First-principles data

Task: estimate the PBEsol on HSE06 geometries result for O-site S in monoclinic hafnium oxide (charge +3, spin 1/2, on the O site with 3 Hf at a mean 2.08 Å, about C1 symmetry, nucleus: O with 4 Hf at 2.10 to 2.26 Å, 2.89 Å from the atom with the most spin) (remark: this charge is never the stable one).
Answer: Fermi contact hyperfine coupling a_iso of ¹⁷O -4.55 MHz, anisotropic ¹⁷O hyperfine coupling constant b (A∥ = a + 2b) -2.67 MHz, ¹⁷O quadrupolar coupling constant CQ -0.86 MHz and net spin within the atom's Voronoi cell 0.018 electrons

Q: What does one-shot HSE06 on r²SCAN+rVV10 orbitals and geometries give for an antipolar Pbca Hf0.5Zr0.5O2 (100) slab in vacuum (6 cation layers) (planes indexed in a 10.0 × 5.2 × 5.1 Å lattice, alternating hafnium and zirconium planes, NH replacing oxygen at 1 site(s) per 27 Å² on each face) (remark: not checked against measurements; sensitive to the arrangement of H; the k-mesh can miss a band edge)?
A: The EA (bulk band edge, mean of both faces) is 2.05 eV.

Q: What does transition-state theory on r²SCAN-D4//PBE0-D3(BJ) with Lindemann falloff give for the gas-phase reaction CH3NCHC(CH2)OH → CH2CCHNCH2 + H2O (remark: the same calculation in ωB97M-V missed its lab check on main-group rates)?
A: The log10 of the rate constant in s⁻¹ at 300 °C in 100 Pa of N2 is -16.3.

Task: estimate the r²SCAN+rVV10 result for the reaction Si-C + H2O → Si-OH + H-C of one molecule with one Si-C bond in amorphous SiBCN with 8% H (modelled as Si28B24N54C8H10) (at one 1.97 Å bond picked for a low product, with the attacked Si bonded to 3 N and 1 C, and the leaving C to 4 Si at angles of 94°, 115° and 116° to the bond, in the product) (remark: the glass is a bond-switching model; other bonds change too; the molecule splits at another bond first).
Answer: d(Si–C) between the attacked and leaving atoms 3.56 angstrom, internuclear distance r between the attacked silicon and the oxygen of the attacking molecule 1.61 angstrom, separation between the incoming molecule's O and the transferred H 2.71 angstrom and r(leaving C···transferred H) 1.10 angstrom

Task: estimate the detailed balance with unit sticking on r²SCAN+rVV10//rev-vdW-DF2 result for Al(CH3)2Cp adsorbed on Al/Ir-terminated IrAl(110) (remark: the same calculation in rev-vdW-DF2 missed its lab check on binding energies).
Answer: lg(k_des/s⁻¹) at T = 200 °C -17.1, lg(k_des/s⁻¹) at T = 300 °C -10.4 and lg(k_des/s⁻¹) at T = 400 °C -5.8

Q: What does RPBE//rev-vdW-DF2 give for the reaction AlH2(hfac)* → AlH(hfac)* + H* on Rh(111) (hfac: hexafluoroacetylacetonate) (remark: the barrier may be too low, as DFT didn't follow the whole path)?
A: The transition-state energy relative to the adsorbed reactant is 0.06 eV and the transition-state level on the energy profile, with the gas-phase reactant as zero is -0.72 eV.

Q: What does r²SCAN give for a pair made of a H interstitial defect and a H interstitial defect in wurtzite aluminum nitride (charge 0, C3v symmetry, local vibrational mode: the 2nd highest of 3, a rattling of H2 mixed with its rotation, which is far from harmonic, 2-fold degenerate)?
A: The Δω_harm (H → D at both defect H atoms) is -352.6 1/cm and the harmonic frequency ratio r = ω(H,H)/ω(D,D) for the doubly deuterated defect is 1.373.

Q: What does r²SCAN+rVV10 give for Sr/Sn co-substituted wurtzite AlN with cation-site fractions of 4.17% Sr and 4.17% Sn (zero external stress, random alloy modelled by one Al44Sr2Sn2N48 SQS) (remark: this method missed its lab check)?
A: The εxx^∞ (x ⊥ c) is 4.42 and the high-frequency relative permittivity ε∞ along c is 4.59.

Q: What does rev-vdW-DF2//r²SCAN+rVV10 give for an inhibitor layer of imidazole (bound by imidazole → C3H3N2* + ½ H2) on bare W(110) (1.48 nm² cell) (remark: r2SCAN+rVV10 missed its lab check on layers' densities and losses)?
A: The saturation coverage, until sites run out or further molecules gain over 2.0 eV less than the first is 6.1 molecules per nm².

Q: What does LAK on r²SCAN geometries give for a Zn atom (bonded to 4 O at 1.94 to 2.01 Å) in low-density a-InGaZnO4 (ρ = 4.75 g/cm³) (melt-quench model no. 5, without defects) (remark: such values missed their lab check; a learned potential made the glass)?
A: The ⁶⁷Zn NMR quadrupolar coupling parameter C_Q is -14.4 MHz.

Q: What does r²SCAN+rVV10 give for a Br atom (bonded to Si of the surface; one of 2 alike) of reacted Br2 (split into 2 × Br (on Si)) on Si(100)-(2×1), with one H on each dimer atom (coverage 0.85 per nm²) (remark: other products may be lower)?
A: The length of the Br-Si bond to the substrate is 2.24 angstrom and the z − z(top heavy atom of the adsorbate-free surface) is 1.8 angstrom.

Q: What does r²SCAN+rVV10 give for Mg/Mo co-substituted wurtzite AlN with cation-site fractions of 25% Mg and 8.33% Mo (zero external stress, random alloy modelled by one Al32Mg12Mo4N48 SQS)?
A: The volume/cation is 22.39 Å^3, the c/a ratio is 1.572 and the ⟨u⟩ is 0.3849.

Q: What does HSE06-D3(BJ)//r²SCAN+rVV10 give for the reaction Al* + TaCl5(g) → [1 Ta in Al's place, with 2 Cl adsorbed]* + AlCl3(g) at a top Al atom (originally bonded to 3 O) on adsorbate-free α-Al2O3(0001) (1.37 nm² supercell) (remark: not checked against measurements)?
A: The reaction energy of the conversion is -2.30 eV.

Task: estimate the harmonic transition-state theory on RPBE//rev-vdW-DF2 result for conversion of adsorbed cyclic C(CH)CCCHCH into adsorbed CHC(C)CHCHC on NiSi2(111) with Si termination (remark: the saddle has no imaginary mode on a rigid slab).
Answer: log10 k_fwd (s⁻¹) at 200 °C -5.6, log10 k_fwd (s⁻¹) at 300 °C -2.3 and log10 k_fwd (s⁻¹) at 400 °C 0.0

Q: What does rev-vdW-DF2//r²SCAN+rVV10 give for (dimethylamino)trimethylsilane adsorbed on clean C54-TiSi2(001) (surface cell area 1.57 nm²) (remark: not checked against measurements; includes a rearrangement of the surface; the slab has a lower form)?
A: The energy of molecular adsorption, with negative values meaning bound is -1.01 eV.

Task: estimate the detailed balance with unit sticking on RPBE//rev-vdW-DF2 result for I atom adsorbed on the Ni(111) surface (remark: the same calculation in rev-vdW-DF2 missed its lab check on binding energies).
Answer: lg(k_des/s⁻¹) at T = 200 °C -12.0, lg(k_des/s⁻¹) at T = 300 °C -7.5 and lg(k_des/s⁻¹) at T = 400 °C -4.3

Q: What does CCSD(T)//PBE0-D3(BJ) give for the gas-phase reaction P(SH)3 → P(SH)2 + SH (remark: not checked against measurements)?
A: The DH_298 (bond dissociation enthalpy) is 249.3 kJ mol⁻¹.

Q: What does DD-r²SCAN give for an O interstitial defect in 4H-silicon carbide (P63mc, hexagonal) (spin state with total moment 1 μB for defect charge -1 and 0 μB for defect charge -2, metastable form of the defect at charge -1) (remark: one charge is never the lowest (negative U))?
A: The ε(-/2-) − Ev is 1.03 eV and the Ec − ε(-/2-) is 2.47 eV.

Q: What does a mean-field microkinetic model on optB88-vdW//rev-vdW-DF2 (worse than guessing on published processes) give for Ru grown on Ru(10-15) by thermal ALD from alternating Ru(C6H6)(chd) and N2H4 pulses (doses: 10 Pa for 2 s then 100 Pa for 10 s, with 5 s purges, chd: 1,3-cyclohexadiene) (remark: this model missed its lab check; every site acts as a step edge in the model; the precursor already loosens a ligand as it lands; the model has no sink for the precursor's carbon, so any that stays limits growth; self-limited growth)?
A: The net growth per cycle (GPC) of Ru at 400 °C is 18 atoms/nm².

Task: estimate the B2GP-PLYP-D3(BJ)//ωB97X-D3(BJ) result for electron-impact ion-pair formation from gas-phase ZnH(OH) yielding ZnH⁺ and OH⁻ (remark: not checked against measurements).
Answer: thermodynamic threshold energy at 0 K 10.49 eV

Task: estimate the rev-vdW-DF2 result for the decomposition of surface-bound MoOF2 to surface-bound MoOF and fluorine adatom on Mo(321) (remark: this method missed its lab check; no saddle was found on the path).
Answer: Ea along the proposed path (from the adsorbed reactant) 0.16 eV

Q: What does r²SCAN give for Th solute atom at the Σ3 (112) symmetric tilt grain boundary about [1-10] in fcc Ir (replacing iridium 3.7 Å from the grain-boundary plane, one solute atom for every 0.72 nm²) (remark: this method missed its lab check)?
A: The solute segregation energy, referenced to a substitutional site in bulk Ir (negative values favour segregation) is -0.09 eV.

Task: estimate the GGA-PBEsol result for the band of the bend of OH bonded to Si (mixed with the Si-O stretch of OH bonded to Si; 3 modes per cell) at the reacting site after the step O-H* + HfBr4 → O-HfBr3* + HBr on hydroxylated α-cristobalite SiO2(101) (single silanols, 4.9 OH/nm²) (1.6 nm² surface cell) (remark: not checked against measurements; the product may have lower forms; less sure, as it couples to atoms that were held).
Answer: integrated IR absorption intensity per cell, polarised along the surface normal 95 km/mol

Task: estimate the DD-PBE0 result for a single F-for-O substitution in an amorphous oxide with cation composition In:Ga:Zn = 1:3:2 (EF at the CB minimum, chemical potentials set to half the F2 and O2 energies, oxygen site previously 1.84 Å from Ga, 1.89 Å from Zn and 2.16 Å from In) (remark: a learned potential made the glass; not checked against measurements; one site in one model; may include the glass's own relaxation; the ion has left its site, so it's more like an interstitial near a neutral vacancy).
Answer: defect formation energy, q = -1 -0.31 eV

Task: estimate the HSE06 on r²SCAN geometries result for an In atom (bonded to 6 O at 2.12 to 2.34 Å) (the higher in coupling of 2 such) in amorphous In-Zn oxide (In:Zn = 1:1) (defect-free, quenched sample 4) (remark: such values missed their lab check, which had only other elements; a learned potential made the glass; the sign means little, as η is near 1).
Answer: ¹¹⁵In NMR quadrupolar coupling parameter C_Q 207 MHz

Q: What does r²SCAN+rVV10 give for the ligand transfer F* + SiCl4 → Cl* + SiFCl3, which hands Cl to a top Al atom (originally bonded to 5 F) on α-AlF3(01-12) at the pentacoordinated surface site (1.92 nm² supercell) (remark: not checked against measurements; the ligand ends on another atom)?
A: The ΔEr from isolated reactants to desorbed products is -0.19 eV and the desorption energy of the product molecule is 0.43 eV.

Task: estimate the harmonic transition-state theory on RPBE//rev-vdW-DF2 result for the breakup of surface-bound CCHCHC into adsorbed CHCHC and a C adatom on the aluminum-terminated (110) face of gamma-phase TiAl.
Answer: log10 k_fwd (s⁻¹) at 200 °C -3.1, log10 k_fwd (s⁻¹) at 300 °C -0.4, log10 k_fwd (s⁻¹) at 400 °C 1.6 and log10 kb (s⁻¹ per site, unit coverages) at 300 °C 5.1

Q: What does RPBE ΔSCF on r²SCAN+rVV10 geometries give for an O atom (bonded to C and Sn; one of 4 alike) of gaseous bis(acetylacetonato)tin (Sn(acac)2) (free gas-phase molecule)?
A: The O 1s binding energy (referenced to the vacuum level, calibrated to one measured line) is 536.56 eV and the O 1s BE shift from O with 2 bonded H neighbors in H2O vapor is -3.34 eV.

Task: estimate the ωB97M-V//PBE0-D3(BJ) result for the gas-phase reaction Ti(N(CH3)2)3Cp → Ti(CH3NCH2)(N(CH3)2)Cp + HN(CH3)2 (remark: not checked against measurements).
Answer: reaction enthalpy at 298 K 145.6 kJ mol⁻¹

Task: estimate the r²SCAN result for Cl substituting for Ni at the Σ5 (210)[001] symmetric tilt grain boundary in CsCl-type NiAl (substituting for Ni 0.3 Å from the boundary plane, one solute atom per 0.73 nm²) (remark: not checked against measurements).
Answer: segregation energy relative to a substitutional site in bulk NiAl (negative = favorable segregation) -1.33 eV

Task: estimate the optB88-vdW//rev-vdW-DF2 result for the CH3O adsorbate on the Ni/Si-terminated NiSi(111) facet (remark: the same calculation in rev-vdW-DF2 missed its lab check).
Answer: formation energy referenced to gas-phase CH4, H2O and H2 -0.48 eV

Task: estimate the ωB97M-V/SMD//B3LYP-D4 result for the first transition state in the aqueous cleavage of the Si-O bond of Si(OH)3-OAl(OH)2(H2O) (a cluster model of a silicate of Al) by H3PO4 (3 further explicit waters, etchant at 1 mol/L, associative path; at this point: Si-O forms and 2 H transfers).
Answer: Si–O(leaving group) Wiberg bond index 0.72, intrinsic atomic orbital partial charge on the central silicon atom 1.88 e, intrinsic atomic orbital (IAO) charge of the departing oxygen -1.06 e and Wiberg bond index of the forming Si–O bond 0.30